crystal; space group; system; theory; remark; result
Hg3Zn2Te5; Imm2; -; Stillinger-Weber (force field); -; lowest ω_opt(Γ) (< 0 if imaginary) 33.59 cm^-1
Ge7SSe3Te3; Cm; substitutional Al impurity at the Ge site (site 2 of 7), 1 in 28; r2SCAN+SOC; doubtful: it includes the strain energy of another functional's geometry; substitutional energy -0.21 eV
Pb4S3Te; Cm; neutral H at an interstitial site, 32-atom cell, from the pure elements; hybrid DFT (HSE06); doubtful: it includes the strain energy of another functional's geometry; defect formation energy 1.10 eV
wolframite-type MgWO4; P2/c; Er substituting for W, 1 in 4; DFT (PBEsol); -; substitutional energy 4.15 eV
(110) Co3Al surface; Fm-3m; 4.0 Å film; DFT (PBEsol); -; surface energy γ 2.30 J/m2
(100) Ag7Cu2 surface; C2/m; 4.3 Å film; DFT (PBEsol); -; surface energy γ 1.26 J/m2
LiTlCl4; C2/m; neutral Li self-interstitial, 36-atom cell, from the pure elements; HSE06+D3(BJ); doubtful: it includes the strain energy of another functional's geometry; defect formation energy -2.37 eV
Ga3Al2N2As3; Cm; substitutional Pb impurity at the Al site (next to 2 N), 1 in 8; PET-OMAD-S+D3(BJ) (machine-learned potential); -; substitutional energy 2.01 eV